Simulation summary

With r2SCAN meta-GGA, we obtain for tetragonal La2ScRh4Ga3 [P-4m2] an Im ε_inter at ħω = 0.5 eV of 64, an Im ε_inter at ħω = 0.75 eV of 26, an Im ε_inter at ħω = 1 eV of 29, an Im ε_inter at ħω = 1.25 eV of 27, an Im ε_inter at ħω = 1.5 eV of 24 and an Im ε_inter at ħω = 2 eV of 18.